First-principles data

formula	symmetry	case	method	result
A15 V3Co	-	(110)-plane biaxial strain: -2%	HISS	electronic DOS in a window of about ±0.2 eV centered on the Fermi energy 0.267 states/eV per atom; E_strain 14.03 meV/atom; half-trace of the in-plane stress tensor (compression negative) -9.753 GPa
Y2Sc2BiSe3	Cmmm	-	SCAN	electronic DOS in a window of about ±0.2 eV centered on the Fermi energy 0.471 states/eV per atom
Au2CdGeSe2Te2	Fmm2	-	AM05	electronic DOS in a window of about ±0.2 eV centered on the Fermi energy 0.124 states/eV per atom
Au3Mg4	I4/mmm	-	r2SCAN	electronic DOS in a window of about ±0.2 eV centered on the Fermi energy 0.297 states/eV per atom
Nb3Al2Mo3	Immm	-	r2SCAN+rVV10	electronic DOS in a window of about ±0.2 eV centered on the Fermi energy 0.510 states/eV per atom
W5As4	I4/m	on the lattice of W5P4	PBEsol	electronic DOS in a window of about ±0.2 eV centered on the Fermi energy 0.374 states/eV per atom
ZrNi2Sn	P63/mmc	-	r2SCAN	electronic DOS in a window of about ±0.2 eV centered on the Fermi energy 0.655 states/eV per atom
Si2Se3	P-31m	at the lattice parameters of Si2Te3	HSE06	electronic DOS in a window of about ±0.2 eV centered on the Fermi energy 0.422 states/eV per atom
Cd4SSe3	C2/m	-	PBEsol	electronic DOS in a window of about ±0.2 eV centered on the Fermi energy 0.270 states/eV per atom
FeNi5	Cmmm	-	MGGAC	electronic DOS in a window of about ±0.2 eV centered on the Fermi energy 0.628 states/eV per atom; near-E_F spin polarization -53.52 %; maximum local spin moment 3.167 μ_B
YIrGe2	Cmcm	-	r2SCAN	electronic DOS in a window of about ±0.2 eV centered on the Fermi energy 0.402 states/eV per atom
YPt2Si	P63/mmc	-	r2SCAN+rVV10	electronic DOS in a window of about ±0.2 eV centered on the Fermi energy 0.388 states/eV per atom
TiMo3	Immm	-	PBEsol	electronic DOS in a window of about ±0.2 eV centered on the Fermi energy 0.655 states/eV per atom; average Fermi velocity 5.246 10⁵ m/s
URe2	Fd-3m	-	PBEsol	electronic DOS in a window of about ±0.2 eV centered on the Fermi energy 2.141 states/eV per atom; near-E_F spin polarization 26.29 %; maximum local spin moment 0.620 μ_B
InAl2	P-3m1	(0001)-plane biaxial strain: -1%	r2SCAN	electronic DOS in a window of about ±0.2 eV centered on the Fermi energy 0.401 states/eV per atom; average Fermi velocity 13.42 10⁵ m/s; E_strain 1.401 meV/atom; half-trace of the in-plane stress tensor (compression negative) -1.493 GPa
Zr5Au3	P4/mmm	-	PBEsol	electronic DOS in a window of about ±0.2 eV centered on the Fermi energy 0.748 states/eV per atom; Voigt–Reuss–Hill shear modulus 40.26 GPa; VRH-averaged elastic modulus E 109.9 GPa; elastic stiffness coefficient c11 181.4 GPa; elastic stiffness coefficient c12 98.01 GPa; elastic stiffness coefficient c13 125.9 GPa
Pt2PdFe3	P3m1	-	PBEsol	electronic DOS in a window of about ±0.2 eV centered on the Fermi energy 0.992 states/eV per atom; near-E_F spin polarization -57.79 %; maximum local spin moment 2.969 μ_B
Zr2S3	C2/m	-2.25% axial strain in the [100] direction	AM05	electronic DOS in a window of about ±0.2 eV centered on the Fermi energy 0.463 states/eV per atom
Ti3TaTl2C2	P3m1	at 1.5 GPa	HSE06	electronic DOS in a window of about ±0.2 eV centered on the Fermi energy 0.256 states/eV per atom
LuMnOTe2	C2/m	-	PBEsol	electronic DOS in a window of about ±0.2 eV centered on the Fermi energy 0.361 states/eV per atom; maximum local spin moment 3.944 μ_B
Hg4Ag3	I4/mmm	-	TPSS	electronic DOS in a window of about ±0.2 eV centered on the Fermi energy 0.330 states/eV per atom
Zn2Gd	Fd-3m	-	PBEsol	electronic DOS in a window of about ±0.2 eV centered on the Fermi energy 0.630 states/eV per atom; maximum local spin moment 6.822 μ_B
PdNb2Te6	-	2D sheet	PBEsol	electronic DOS in a window of about ±0.2 eV centered on the Fermi energy 0.305 states/eV per atom
Mg5Cd	Amm2	at the lattice parameters of Mg5In	HSEsol	electronic DOS in a window of about ±0.2 eV centered on the Fermi energy 0.300 states/eV per atom